Computed values

With r²SCAN, we obtain for rhombohedral AgSrCl6 in R-3m, #166 a volume per atom of 27 Å^3/atom.
With HSE, we obtain for monoclinic Zn2CdMg3S6 in Cm, #8 a calculated minimum vertical band gap of 3.541 eV.